Simulation summary

## AuTa2Se6 [C2/m]
r2SCAN+rVV10 results
states at the Fermi level per eV per atom of its element (Au 5d): 0.29
states at the Fermi level per eV per atom of its element (Ta 5d): 0.43
states at the Fermi level per eV per atom of its element (Se 4p): 0.24